## InF3(01-12) slab, ligand transfer F* + SnCl4 → Cl* + SnFCl3, which hands Cl to a top In atom (originally bonded to 6 F), surface unit cell of 1.17 nm²
r2SCAN+rVV10 results
zero-point vibrational energy correction to the adsorption energy before reaction: 0.05 eV
zero-point vibrational energy correction to the overall reaction energy, separated reactants to separated products: 0.00 eV

## bare monoclinic WO3(001), etch step CCl4(g) → CCl3 (near the surface, with no covalent bond to it) + Cl (on 1 W), where the CCl3 is held as a cation (CCl4 breaking its C-Cl bond), 1.08 nm² cell
r2SCAN+rVV10 results
zero-point vibrational energy correction to the adsorption energy before reaction: 0.02 eV
ZPE correction to the reaction energy (separated reactants → product): 0.03 eV

## H-terminated Ge(110) (one H per surface Ge atom), etch step F2(g) → 2 F (together on the site's own Ge), with the surface's Ge-Ge (the named bond) and Ge-F parted, and Ge-F formed (the first reaction of F2 near the Ge-Ge back bond of (*Ge)(*GeH)2GeF), 1.36 nm² supercell
r2SCAN+rVV10 results
ΔZPE_ads (before reaction): -0.01 eV
zero-point energy correction to the reaction energy relative to the separated reactants: 0.05 eV

## alpha-AlF3 (01-12) slab with one surplus AlF3 formula unit on the surface, ligand transfer F* + AlCl(CH3)2 → Cl* + AlF(CH3)2, which hands Cl to the added Al atom (originally bonded to 5 F; already with 1 Cl in place of as many F), surface unit cell of 1.92 nm²
r2SCAN+rVV10 results
zero-point vibrational energy correction to the adsorption energy before reaction: 0.02 eV
zero-point vibrational energy correction to the overall reaction energy, separated reactants to separated products: -0.01 eV

## Si(111) with one Cl on each top Si atom, etch step F2(g) → F (on its neighbour Si) + F (on the site's own Si), with the surface's Si-Si and Si-Si (the named bond) parted, and Si-Cl formed (the first reaction of F2 near the Si-Si back bond of (*Si)2SiCl2; once the site has reacted with 1 Cl2), surface unit cell of 1.15 nm²
r2SCAN+rVV10 results
remark: an adsorbed atom starts beneath the surface; includes the strain of a crowded layer
zero-point vibrational energy correction to the adsorption energy before reaction: 0.01 eV
ZPE correction to the reaction energy (separated reactants → product): 0.07 eV

## fluorinated anatase TiO2 (001) with terminal F at 4.7 atoms per nm², etch step *TiF + HCl(g) → *TiF-Cl + H (on 1 O) (HCl splitting its H-Cl bond), surface unit cell of 1.28 nm²
r2SCAN+rVV10 results
zero-point vibrational energy correction to the adsorption energy before reaction: 0.04 eV
ZPE correction to the reaction energy (separated reactants → product): 0.11 eV

## SnF4(001), ligand transfer F* + TiCl4 → Cl* + TiFCl3, which hands Cl to a top Sn atom (originally bonded to 6 F; already with 1 Cl in place of as many F), 1.65 nm² cell
r2SCAN+rVV10 results
zero-point vibrational energy correction to the adsorption energy before reaction: 0.02 eV

## LaF3(0001) slab, ligand transfer F* + B(OCH3)3 → OCH3* + BF(OCH3)2, which hands OCH3 to a top La atom (originally bonded to 9 F), surface unit cell of 1.33 nm²
r2SCAN+rVV10 results
zero-point vibrational energy correction to the adsorption energy before reaction: 0.04 eV

## bare GaN(10-10), reaction InMe3 → InMe2* + Me* (dissociative adsorption), 0.99 nm² cell
r2SCAN+rVV10 results
ΔE_ZPE for reactant adsorption before reaction: 0.05 eV
ZPE correction to the reaction energy, separated reactants to product: 0.06 eV

## hydroxylated bixbyite In2O3(111), with 3.4 bridging OH per nm², reaction O-H* + SiH2Cl2 → O-SiH2Cl* + HCl (first ligand exchange), 1.78 nm² cell
r2SCAN+rVV10 results
remark: includes a rearrangement of the surface
ΔE_ZPE for reactant adsorption before reaction: 0.06 eV

## α-cristobalite SiO2(101) with a single-silanol surface concentration of 4.9 × 10¹⁴ cm⁻², reaction O-Y(C5H5)2* + H2O → O-Y(C5H5)(OH)* + CpH (co-reactant's ligand exchange; following O-H* + YCp3 → O-Y(C5H5)2* + CpH; the grafted Y is bonded to one O and one OH of the surface), 1.63 nm² surface cell
r2SCAN+rVV10 results
remark: includes a rearrangement of the surface
ΔE_ZPE for reactant adsorption before reaction: 0.08 eV

## hydroxylated Al2O3(0001) of the α phase, with 15.3 bridging OH groups per nm², reaction O-GaEt2* + H2O → O-GaEt(OH)* + C2H6 (co-reactant's ligand exchange; following O-H* + GaEt3 → O-GaEt2* + C2H6; the grafted Ga is bonded to one O and one OH of the surface), 1.37 nm² surface cell
r2SCAN+rVV10 results
remark: includes a rearrangement of the surface
ΔE_ZPE for reactant adsorption before reaction: 0.09 eV